Task: estimate the PBEsol result for Pt7Hf (I4/mmm).
Answer: mean atomic volume 15 A^3/atom